Calculated properties

formula  system  method  remark  result
gallium(III) nitride  Al–Ca complex (Al_Ga–Ca_Ga), charge -1, atom: N with 1 Al at 1.83 Å, 2 Ga at 1.89 to 1.90 Å and 1 Ca at 2.23 Å, 1.8 Å from the defect  r2SCAN  -  ground-state Bader charge of N -1.88 e; Δq_Bader(N) relative to the pristine bulk -0.27 e
AlN(0001), with three F for every four top Al atoms  N atom (bonded to 2 H and C, and to Al of the surface; donating 2 H bonds to F) of intact adsorbed aniline, coverage 1.00 per nm²  r2SCAN on r2SCAN+rVV10 geometries  the slab has an unscreened polarization field; a bond of the surface opens  Bader charge on N in the ground state -1.47 e; Bader charge on N in the core-hole state, including the charge of the hole -1.40 e; Bader electrons gained by the adsorbate upon core-hole creation (overestimates the charge transfer) 0.18